Simulation summary

CsCl-type ClK, (1 1 0)-oriented surface, slab thickness = 15.9 Å by PBEsol → surface energy 0.2 J/m2 [lab value: ClK (Fm-3m): mean surface energy 0.11 J/m² (298 K)]
NiRu (C2/m, #12), (1 0 0)-oriented surface, slab thickness = 4.2 Å by SevenNet-0 (machine-learned potential) → surface energy 2.0 J/m2
In2N3Sc (Cmc2_1, #36), (1 0 0)-oriented surface, slab thickness = 16.0 Å by PET-OMat-S+D3(BJ) (machine-learned potential) → surface energy 1.7 J/m2
ZrTiSi2 (Pmn21), (100) surface, 7.4 Å film by LDA (remark: doubtful: it includes the strain energy of another functional's geometry) → surface energy 2.2 J/m2
columbite O2Ti, (0 1 0)-oriented surface, slab thickness = 11.2 Å by r2SCAN → surface energy 1.1 J/m2 [lab value: O2Ti (rutile, P42/mnm): mean surface energy 2.2 J/m² (calorimetry)]
Cu2O (Pn-3m, #224), (1 1 1)-oriented surface, slab thickness = 10.0 Å by PBE → surface energy 0.7 J/m2
GaAl2As3 (I-4m2), (100) surface, 6.0 Å film by PET-OMat-S (machine-learned potential) → surface energy 0.7 J/m2
fcc Co, (0 0 1)-oriented surface, slab thickness = 3.5 Å by RPBE (remark: doubtful: it includes the strain energy of another functional's geometry) → surface energy 2.2 J/m2 [lab value: Co (Fm-3m): mean surface energy 1.95 J/m² (solid at melting point)]